Within HSE06 ΔSCF on r2SCAN+rVV10 geometries, a surface N atom (bonded to 2 Si, and to Ti of the adsorbate; 0.2 Å below the adsorbate-free surface's top heavy atom) beside intact adsorbed Ti(OiPr)4 on β-Si3N4 (0001) surface without adsorbates (adsorbed at an areal density of 0.67/nm²) (remark: its lab check passed, but had no case like this; the surface is metastable, as it has a lower form) is found to have a N 1s BE (vs. E_vac of the adsorbate-free surface, one-point calibration to experiment) of 402.54 eV and an EB(N 1s) − EB(substrate N 1s) of -0.12 eV.